SevenNet-l3i5 (machine-learned potential) predicts that Ga2Al3As3Sb2 (R3m, #160) (ε_biax = +3% in the (11-20) plane, all other strains zero) has an energy relative to the unstrained cell of 17.64 meV/atom and a mean in-plane stress, positive in tension of 3.323 GPa. PBEsol gives a freestanding sheet of Sn2AsPCl2 a computed smallest direct gap of 1.524 eV. GW (G0W0@PBEsol) gives SnSiO4 (Cmmm, #65) (-1% (001) biaxial strain) a computed band gap of 4.37 eV. LDA predicts that chalcopyrite CuBS2 (-0.5% (001) biaxial strain) has an energy relative to the unstrained cell of 0.432 meV/atom and a mean in-plane stress, positive in tension of -1.033 GPa. PBE gives NaInGeS4 (P6_3, #173) (pressurized to 8 GPa) an electron effective mass of 0.17 electron masses. PBEsol predicts that GaAl7P8 (Pm, #6) has a hole mass (harmonic mean over directions) of 0.415 m_e, a shear modulus (Hill average) of 44.84 GPa, a Young's modulus (Hill average) of 114.7 GPa, a Poisson's ratio (Hill average) of 0.279 and a Vickers hardness (empirical estimate) of 6.771 GPa. HSE06 predicts that In2Ga3As5 (C2, #5) has a computed band gap of 0.59 eV. As measured, Ga0.6In0.4As (alloy, F-43m) has a band gap of 0.9 eV (polycrystal, direct, n-type, extrapolated to 0 K, optical absorption). optB88-vdW predicts that PbSiN2 (P3m1, #156) has a formation energy of -0.28 eV per atom.